First-principles data

Task: estimate the PET-OMat-S (machine-learned potential) result for MgNi2Zr in Fm-3m.
Answer: volume 15.2 Å³ per atom

Task: estimate the LDA result for H6NiRb3 in Fm-3m.
Answer: bulk modulus 25 GPa

Task: estimate the LDA result for Mg7Zn in P-6m2.
Answer: calculated band gap 0.00 eV

Task: estimate the HSE06 result for ZnAl2SnO6 in R3 (R3 order with 46% unlike pairs).
Answer: volume 9.9 Å³ per atom